DFT results

| Crystal | Case | Method | Remark | Result |
|---|---|---|---|---|
| Si(100)-(2×1), with one F on each dimer atom | etch step (*Ge)(*Si)SiF2 + F2(g) → (*Ge)SiF3 + *SiF (F2 breaking the Si-Si back bond; once the site has reacted with 1 F2; Ge in place of one of the site's Si neighbours), 1.18 nm² cell | r2SCAN+rVV10 | - | change in outward dipole moment per cell after the reaction step and removal of any gaseous product, relative to the surface before the step -0.04 e Å |
| amorphous SiO2 with 4.1 OH per nm² | etch step (*O)2SiCl2 + HF(g) → (*O)SiCl2F + *OH (HF breaking the Si-O back bond; once the site has reacted with 1 HCl), at the Si that starts bonded to O at 1.60, O at 1.61, Cl at 2.02 and Cl at 2.04 Å, whose 1.61 Å bond breaks, 1.45 nm² cell | r2SCAN+rVV10 | one patch of a glass that a learned potential made; one site of one small amorphous model; the surface is metastable, as it has a lower form | μ⊥(products adsorbed) − μ⊥(initial surface) per cell, positive toward the vacuum 0.13 e Å |